DFT results

formula	space group	system	method	remark	result
Sr₄SbBiO	I4mm	at the lattice parameters of Ba₄SbBiO	r2SCAN	-	mean distance to the nearest neighbour 2.972 Å; mean distance from the Sr site to its first shell of neighbours 3.261 Å
LaCuP	I4₁md	-	PBEsol	-	bulk modulus 104 GPa
In₂GeS	I-42d	-	PBEsol	-	volume 27 Å³/atom
HfZrN₂O	I4mm	-	MS0	-	volume 17 Å³/atom
Sc₂LaSi₆	P6/mmm	-	PBEsol	doubtful	phonon-limited resistivity at 300 K 48 μΩ cm
ordered Ba₀.₅Sr₀.₅Bi₅	C2/m	[010], [100] shear strain component = +6.75%	PBEsol	-	density of states within about 0.4 eV of the Fermi level 0.521 states/eV per atom; shear stress 0.745 GPa
TaVPt₆	Cmmm	+0.8% equibiaxial strain in (001)	r2SCAN+D3(BJ)	-	density of states within about 0.2 eV of the Fermi level 0.555 states/eV per atom; spin polarisation near the Fermi level 28.64 %; largest spin moment on one atom 1.505 μB; energy relative to the unstrained cell 3.182 meV/atom; mean in-plane stress, positive in tension 4.191 GPa
LiCd2AlSe4	I-42m	-	PET-MAD-S 1.6 (machine-learned potential)	-	energy of formation -1.0 eV/atom
AgSn₄	Ccce	-	MACE-MPA-0 (machine-learned potential)	-	volume 26 Å³/atom
silicon carbide	P3m1	uniaxial strain ∥ [11-20]: -3%	Vashishta (force field)	-	energy relative to the unstrained cell 10.10 meV/atom; uniaxial stress, positive in tension -10.47 GPa
Ba3Sn2O7	Cmmm	-	PBEsol	without LO-TO splitting	top optical phonon 680 cm-1
MnFe₂Ga	Fm-3m	at the lattice parameters of MnFe₂Si	PBEsol	without LO-TO splitting	top optical phonon 316 cm-1